compound  space group  theory  result
Ti2AgC  P21/m  r2SCAN meta-GGA  modulus of elasticity in shear 52 GPa; Young's modulus E 140 GPa
Ba3Ge13Sr4  P21/m, monoclinic  DFT (PBEsol)  ρ 5.46 g/cm3; ΔE vs. competing phases 33 meV per atom; DOS at EF 0.28 per eV per atom
K2O2  P-62m  HSE06 hybrid DFT  calculated bandgap 4.1 eV
AlNiSi  P3m1, trigonal  r2SCAN meta-GGA  formation energy -0.5 eV atom⁻¹